{"formula": "AlAs2Ga3Sb2", "sg": "Pm, no. 6", "xc": "PBE0", "remark": "doubtful: it includes the strain energy of another functional's geometry", "mixing enthalpy with respect to Pm Ga3AlAs4 and Pm Ga3AlSb4 [meV atom⁻¹]": 24.02}